Calculated properties

Crystal, Space group, System, Method, Remark, Result
diamond cubic Si, "Fd-3m, cubic", "Ga_Si-Fe_i complex, 0 charge state, S = 3/2, near-C3v symmetry", r2SCAN on HSE06 geometries, -, net spin on all the Fe atoms 2.63 electrons; net spin on all the Ga atoms 0.04 electrons; net spin on all the Si atoms 0.33 electrons
zinc-blende SiGe, "F-43m, cubic", "Fe_i defect, an ordered alloy, charge 0, spin 1, about Td symmetry", DD-PBE0 on HSE06 geometries, -, net spin on all the Fe atoms 2.10 electrons; net spin on all the Ge atoms -0.17 electrons; net spin on all the Si atoms 0.07 electrons
Si2N2O, "Cmc21, orthorhombic", "Fe_Si defect, charge state -1, total spin 5/2, approximate point group C1", DD-PBE0 on HSE06 geometries, -, net spin on all the Fe atoms 4.21 electrons; net spin on all the N atoms 0.51 electrons; net spin on all the O atoms 0.18 electrons; net spin on all the Si atoms 0.10 electrons
beta-Si3N4, P63/m, "Fe on Si's site, charge -2, spin 2, about Cs symmetry", PBEsol on HSE06 geometries, -, net spin on all the Fe atoms 3.35 electrons; net spin on all the N atoms 0.53 electrons; net spin on all the Si atoms 0.13 electrons
monoclinic HfO2, -, "Fe_i defect, net charge +3, spin state S = 3/2, defect symmetry ~Ci", PBEsol on HSE06 geometries, -, net spin on all the Fe atoms 2.53 electrons; net spin on all the Hf atoms 0.00 electrons; net spin on all the O atoms 0.47 electrons
anatase TiO2, -, "Fe_Ti defect, q = 0, S = 2, ~D2d", DD-PBE0 on HSE06 geometries, -, net spin on all the Fe atoms 3.45 electrons; net spin on all the O atoms 0.45 electrons; net spin on all the Ti atoms 0.10 electrons
monoclinic ZrO2, "P21/c, monoclinic", "Fe_Zr defect, 0 charge state, S = 2, near-C1 symmetry", PBEsol on HSE06 geometries, the ground state is unsure, net spin on all the Fe atoms 3.27 electrons; net spin on all the O atoms 0.67 electrons; net spin on all the Zr atoms 0.06 electrons